We ran PBEsol ΔSCF on HSE06 geometries on a Ga atom (bonded to 1 O at 1.85 Å and 2 N at 1.89 Å; 2.3 Å from the defect's centre; 0.8 Å into the Al0.25Ga0.75N from the interface at the Ga face (0001) of Al0.25Ga0.75N) at an N vacancy with added F (charge +2; 1.4 Å into the Al0.25Ga0.75N from the interface at the Ga face (0001) of Al0.25Ga0.75N) in a stack of Al2O3 on Al0.25Ga0.75N(0001) (remark: atoms' shifts narrowly missed their lab check; one small model of the interface; the glass has partly ordered) and found that its core-level Ga 2p binding-energy shift (relative to the same atom without the defect) is 1.53 eV, its initial-state part of the Ga 2p shift (relative to the same atom without the defect) is 1.50 eV and its final-state (screening) part of the Ga 2p shift (relative to the same atom without the defect) is 0.03 eV.
We ran TASK on r2SCAN geometries on cubic ZnS (F-43m) with Br on 1.56% of the S sites (4.0×10²⁰ cm⁻³) (periodic array of neutral dopants, at the undoped r2SCAN lattice, no spin-orbit coupling) (remark: the same calculation in HSE06 missed its lab check) and found that its rise of the absorption edge (undoped host with as many electrons in rigid bands) is 0.703 eV, its optical effective mass (undoped host with as many electrons in rigid bands) is 0.399 m_e and its unscreened plasma energy (undoped host with as many electrons in rigid bands) is 1.17 eV.
When the reaction Ru(hfac)2(CO)2(g) + Si2H6(g) → Ru(s) + 2 SiH3OC(CF3)(CHC(CF3)(O))(g) + 2 CO(g) (hfac: hexafluoroacetylacetonate) is calculated with ωB97M-V with measured sublimation enthalpies (remark: this method missed its lab check), the reaction enthalpy at 298 K is -0.03 eV.
We ran detailed balance with unit sticking on r2SCAN+rVV10//rev-vdW-DF2 on SiCl₂I₂/HfSi(210) (Si termination, lattice parameters b < c < a) (remark: the same calculation in rev-vdW-DF2 missed its lab check on binding energies; a pose with a barely broken bond is lower; some starts fell apart, so it may be short-lived) and found that its log10 of the desorption rate constant in s⁻¹ (200 °C) is -5.8, its log10 of the desorption rate constant in s⁻¹ (300 °C) is -1.9 and its log10 of the desorption rate constant in s⁻¹ (400 °C) is 0.8.
We ran harmonic transition-state theory on rev-vdW-DF2 on the reaction HCOOH* + F* → HCOO* + HF* on the Ir(100) surface (remark: this method missed its lab check on barriers; a lower minimum lies just before the saddle) and found that its log10 of the forward rate constant in s⁻¹ (200 °C, per site at unit coverages) is 13.0, its log10 of the forward rate constant in s⁻¹ (300 °C, per site at unit coverages) is 12.7 and its log10 of the forward rate constant in s⁻¹ (400 °C, per site at unit coverages) is 12.5.
When a Ga atom (bonded to 5 O; 2.40 Å from the defect) at interstitial H (charge +1; as a hydroxyl; nearest metals Ga at 2.4 Å, Zn at 2.4 Å, Zn at 2.6 Å, In at 2.6 Å and In at 2.7 Å) in amorphous indium gallium zinc oxide with an atomic ratio of In:Ga:Zn = 3:2:1 is calculated with LAK on r2SCAN geometries (remark: such values missed their lab check; a learned potential made the glass), the quadrupole coupling C_Q of ⁷¹Ga is 22.1 MHz.
When a C atom (in C2H6In; bonded to 3 H and In; one of 2 alike) of the adsorbed product of the step O-H* + InMe3 → O-InMe2* + CH4 on TiN(111) slab capped by a complete O plane in place of the next N plane, with one O–H bond per three capping O atoms (coverage = 1.08/nm2) is calculated with RPBE ΔSCF on r2SCAN+rVV10 geometries (remark: its lab check passed, but had no case like this; an idealized termination; the product may have lower forms; the hole is probably overscreened in this small cell), the core-level C 1s binding energy (from the Fermi level, calibrated to one measured line) is 284.40 eV.
We ran HSE06 on the Si_Zr–Si_Zr complex in monoclinic ZrO₂ (charge +1, spin 1/2, about C1 symmetry, nucleus: O with 2 Si at 1.66 to 1.88 Å and 1 Zr at 2.37 Å, 4.26 Å from the atom with the most spin) (remark: the sign means little, as η is near 1) and found that its quadrupole coupling eQVzz/h of ¹⁷O is -4.26 MHz and its field-gradient asymmetry η is 0.93.
We ran r²SCAN on a Ga atom (bonded to 4 O; 3.62 Å from the defect) at interstitial H (charge +1; as a hydroxyl; nearest metals Zn at 2.4 Å, Ga at 2.4 Å, Zn at 2.5 Å, Zn at 2.7 Å and Ga at 2.9 Å) in amorphous Ga-Zn oxide (Ga:Zn = 1:2) (remark: such values missed their lab check; a learned potential made the glass; the sign means little, as η is near 1) and found that its quadrupole coupling C_Q of ⁷¹Ga is 12.2 MHz and its field-gradient asymmetry η is 0.97.
We ran RPBE//rev-vdW-DF2 on SiH₂I₂ adsorbed on Co/Si-terminated CoSi(100) precovered with 1.9 (EtCp) per nm² (in-plane cell area 1.56 nm²) (remark: the same calculation in rev-vdW-DF2 missed its lab check on clean surfaces; it may split as it lands) and found that its adsorption energy (negative if bound) is -0.93 eV.
We ran r2SCAN+rVV10 on the reaction O-SiH2Me* + H2O → O-SiHMe(OH)* + H2 (co-reactant's ligand exchange; following O-H* + SiH3Me → O-SiH2Me* + H2; the grafted Si is bonded to one O of the surface) on α-cristobalite SiO2(101) with 4.9 single silanols per nm² (1.63 nm² cell) (remark: this method missed its lab check on barriers) and found that its activation barrier (from the adsorbed state) is 1.25 eV, its transition-state energy (relative to the separated reactants) is 0.54 eV and its reverse barrier (from the adsorbed products) is 2.07 eV.
When the band of the bend of CH bonded to two C and Ru (mixed with the C-C stretch of CH bonded to two C and Ru; the highest in wavenumber of 5 such; 2 modes per cell) at the reacting site after the step O-H* + RuCp2 → O-Ru(C5H5)* + CpH on hydroxyl-terminated α-Al₂O₃(0001) (15.3 μ-OH/nm²) (in-plane cell area of 1.4 nm²) is calculated with r2SCAN+rVV10 (remark: the product may have lower forms), the share of the named motion in the band is 59 %.
When *Al(CH₂CHCH₂)(CH₃)₂ → *Al(CH₃)₂ + *CH₂CHCH₂ on the Al-terminated (100) facet of NiAl is calculated with harmonic transition-state theory on r2SCAN+rVV10//rev-vdW-DF2 (remark: the same calculation in rev-vdW-DF2 missed its lab check on barriers; no saddle was found on the path; further bonds break past the saddle), the log10 of the forward rate constant in s⁻¹ (200 °C) is 12.4, the log10 of the forward rate constant in s⁻¹ (300 °C) is 12.7, the log10 of the forward rate constant in s⁻¹ (400 °C) is 13.0, the log10 of the backward rate constant in s⁻¹ (300 °C, per site at unit coverages) is 6.6 and the log10 of the reaction probability per collision from the gas (300 °C) is 0.0.
When Be-substituted GaP (F-43m, 3.12% Be occupancy on the Ga site, 7.7×10²⁰ cm⁻³) (regularly spaced neutral dopants, constrained to the pristine r2SCAN cell, no SO coupling) is calculated with HSE06 on r2SCAN geometries (remark: this method missed its lab check), the optical effective mass of the holes is 0.453 m_e and the unscreened plasma energy is 1.53 eV.
When a Ga atom (with a share of the trapped electrons; neighbours O at 1.85, 1.86 and 1.94 Å; nearest metal In at 2.70 Å; 1.84 Å from the defect) at an O vacancy holding one H (charge -1; as H on metal; the missing O was bonded to 2 In, 1 Ga and 1 Zn; nearest metals In at 1.7 Å, Ga at 1.8 Å, Zn at 2.3 Å, In at 2.5 Å and Zn at 3.8 Å) in amorphous indium gallium zinc oxide with an atomic ratio of In:Ga:Zn = 4:1:1 is calculated with r2SCAN ΔSCF (remark: not checked against measurements; a learned potential made the glass; metals trap two of the electrons, and in HSE06 such forms are almost never as stable as charge +1; without the cell's charged background, about 0.2 eV higher per unit of positive charge), the core-level Ga 2p binding-energy shift (relative to its element's mean in the defect-free film) is -0.28 eV.
When gaseous TiCl3(dmp)⁻ (doublet, anion of: trichloro(3-dimethylaminopropyl)titanium) is calculated with ωB97X-D3(BJ), the zero-point energy is 4.688 eV.
We ran r2SCAN on r2SCAN+rVV10 geometries on a C atom (bonded to 3 H and N; one of 5 alike) of intact adsorbed ZrCp(NMe2)3 on clean monoclinic HfO₂(-111) surface (coverage = 0.76/nm2) and found that its Bader charge of C (ground state) is 0.32 e, its Bader charge of C (with the core hole, counting its charge) is -0.78 e, its adsorbate's gain of Bader electrons with the core hole (which overstates the charge transfer) is 0.15 and its range of the initial-state C 1s shifts over the like atoms (highest less lowest) is 0.19 eV.
We ran binary-encounter-Bethe (BEB) theory on G0W0 levels//ωB97X-D3(BJ) on gaseous GeMe2(tBu) (name: (tert-butyl)dimethylgermanium) (remark: not checked against measurements) and found that its total electron-impact ionization cross section at 8 eV is 0.124 Å², its total electron-impact ionization cross section at 10 eV is 0.581 Å², its total electron-impact ionization cross section at 12 eV is 1.45 Å², its total electron-impact ionization cross section at 15 eV is 3.74 Å², its total electron-impact ionization cross section at 20 eV is 9.12 Å² and its total electron-impact ionization cross section at 30 eV is 16.5 Å².
We ran harmonic transition-state theory on optB88-vdW//rev-vdW-DF2 on the decomposition of adsorbed MoOBr to adsorbed MoBr and adsorbed O on silicon-terminated Mo₃Si(110) with 17.7 preadsorbed silicon atoms per square nanometer (in-plane cell area 1.35 nm²) (remark: the same calculation in rev-vdW-DF2 missed its lab check on clean surfaces' barriers; the surface itself rearranges; an adsorbed state may be short-lived; the saddle has no imaginary mode on a rigid slab; the search may have missed a lower arrangement of the layer) and found that its log10 of the backward rate constant in s⁻¹ (300 °C, per site at unit coverages) is 0.3.
When an O atom (bonded to 3 In and 1 Ga; 3.17 Å from the defect) at an O vacancy holding two H (charge 0; as two H on metals; the missing O was bonded to 2 In and 2 Ga; nearest metals In at 1.9 Å, Ga at 2.1 Å, In at 2.1 Å, Ga at 2.9 Å and Ga at 3.4 Å) in amorphous InGaO_x (In/Ga = 2/1) is calculated with r²SCAN (remark: not checked against measurements; a learned potential made the glass; includes a lasting rearrangement of the glass; with the core hole its sign may differ), the initial-state O 1s binding-energy shift (relative to its element's mean in the defect-free film) is 0.22 eV and the initial-state O 1s binding-energy shift (relative to the same atom without the defect) is 0.04 eV.
When the reaction Al* + F* + Zn(C2H5)2(g) → Al(C2H5)* + ZnF(C2H5)(g) at a top Al atom (originally bonded to 3 N and 3 F) on AlN(0001), with three F for every four top Al atoms (1.33 nm² cell) is calculated with ωB97M-V//r2SCAN+rVV10 (remark: not checked against measurements; the polar slab has an unscreened field), the reaction energy of the ligand's uptake is 0.53 eV.
We ran LAK on r2SCAN geometries on an O atom (neighbours Ga at 1.89 Å (which has 5 O), Zn at 2.11 Å (4 O), In at 2.11 Å (4 O), Zn at 2.13 Å (4 O); 3.5 Å from the defect) at an O vacancy holding one H (charge 0; as H on metal; the missing O was bonded to 1 In, 1 Ga and 1 Zn; nearest metals Ga at 1.9 Å, Zn at 2.0 Å, In at 2.1 Å, In at 3.2 Å and In at 3.2 Å) in amorphous In-Ga-Zn oxide (In:Ga:Zn = 2:3:1) (remark: not checked against measurements; a learned potential made the glass; it may ionize in a larger cell; this form is never the stable one in HSE06) and found that its isotropic ¹⁷O hyperfine coupling is -38.5 MHz, its principal ¹⁷O hyperfine value (smallest in size) is -29.2 MHz, its principal ¹⁷O hyperfine value (middle in size) is -29.3 MHz and its principal ¹⁷O hyperfine value (largest in size) is -56.9 MHz.
When a free-standing (110) film of 6 cation layers cut from rutile (P42/mnm) TiO2 (2×1 cell, bare, doped with 1 Si for Ti per 38 Å² cell, dopants in the outermost cation layer) is calculated with one-shot HSE06 on r2SCAN+rVV10 orbitals and geometries (remark: the same calculation in r2SCAN+rVV10 missed its lab check), the segregation energy from the film's middle (negative if favorable) is -0.139 eV per Si.
When a polar Pca2_1 Hf₀.₅Zr₀.₅O₂(001) slab between the (110) faces of two tungsten electrodes shorted together (8 cation planes thick, ordered alloy, bcc W strained to fit the film, abrupt single-domain model, polarization counted from cubic fluorite, with Pt in place of the metal of the electrode's first plane at its top interface, at the top electrode) is calculated with PBEsol with a finer k-mesh on r2SCAN+rVV10 geometries (remark: the same calculation in r2SCAN+rVV10 missed its lab check; an electrode reconstructed; includes any change in the interface's bonding), the change in the electron barrier on polarization switching (pointing away from the electrode minus toward it) is -0.82 eV.